Simulation summary

compound	system	functional	remark	isotropic hyperfine coupling to arsenic-75 [MHz]	⁷⁵As anisotropic HFCC (A∥ − A<sub>iso</sub>)/2 [MHz]
GaAs	complex of an As-on-Ga antisite and a Ga-on-As antisite (As<sub>Ga</sub>–Ga<sub>As</sub>), charge -1, spin 1/2, about C3v symmetry, nucleus: As with 1 Ga at 2.49 Å and 3 As at 2.52 to 2.53 Å, part of the defect, 2.52 Å from the atom with the most spin	DD-PBE0 on HSE06 geometries	this charge is never the stable one; the isotropic part lacks core polarization	1793	42.3